Crystal, Symmetry, System, Functional, Result
ordered TiS0.5Se1.5, Pmm2, -, rVV10, lattice constant a 3.493 Å; lattice constant b 12.54 Å; lattice constant c 6.048 Å; density 4.574 g/cm³; mean distance to the nearest neighbour 2.556 Å
YZrPt2, P4/mmm, -, SCAN+rVV10, energy of formation -1.31 eV/atom
Al7P6Sb, Cm, -, DFT-PBEsol, theoretical smallest direct gap 0.475 eV
KTiTe2, R3m, lattice fixed to that of KZrTe2, DFT-PBEsol, longitudinal speed of sound in a polycrystal 3.270 km/s; transverse speed of sound in a polycrystal 1.914 km/s; elastic Debye temperature 203.0 K